Computed values

Compound; Case; Functional; Remark; Result
interstitial O in amorphous InGaZnO4 (cooled at 3 K/ps); at a site where it rests at charge 0 as a peroxide ion, with O bonded to Ga at 2.04 Å, Zn at 2.13 Å, In at 2.27 Å, and O bonded to In at 2.16 Å, In at 2.20 Å, Fermi level at the conduction band minimum, against ½O2; HSE06 (relaxed in HSE06); "a learned potential made the glass; not checked against measurements, and a related check on crystals missed; one site in one model"; "formation energy of the defect in the -1 charge state 0.43 eV; formation energy of the defect in the -2 charge state -0.93 eV"
adsorbed CH3CHCHCH2 on Ru(0001); -; r²SCAN+rVV10//rev-vdW-DF2; the same calculation in rev-vdW-DF2 missed its lab check; ΔE_f [CH4(g)/H2(g) reference] 2.27 eV
SiH3 adsorbed on Mo(321); -; r²SCAN+rVV10//rev-vdW-DF2; the same calculation in rev-vdW-DF2 missed its lab check; ΔE_f [SiH4(g)/H2(g) reference] -2.74 eV
RhO(MeCp) adsorbed on Rh(211); -; RPBE//rev-vdW-DF2; the same calculation in rev-vdW-DF2 missed its lab check; E_f (vs. Rh(s), CH4(g), H2O(g), H2(g)) 7.20 eV